Simulation summary

compound  symmetry  case  functional  result
Sr2CuAsO  P21/m  -  r²SCAN  hole effective mass (harmonic mean over directions) 0.320 m_0; Voigt–Reuss–Hill shear modulus 39.55 GPa; E_Hill 98.20 GPa; ν_VRH 0.242; longitudinal sound speed in the polycrystalline material 4.741 km/s; S-wave velocity of the polycrystalline material 2.767 km/s
β-diniobium carbide  P-31m, no. 162  hafnium-on-niobium substitution, 1 out of 18  GGA-PBEsol  density of states within about 0.4 eV of the Fermi energy 0.524 states/eV per atom
rhombohedral ScY3O6  R-3, no. 148  sulfur-on-oxygen substitution (site 1 of 2), with 8.33% sulfur  ωB97X  computed largest gap near EF 9.977 eV; computed gap between the highest occupied and lowest unoccupied levels 9.977 eV
Hf2InN  P63/mmc  neutral C interstitial, 32-atom cell  GGA-PBEsol  density of states within about 0.4 eV of the Fermi energy 0.334 states/eV per atom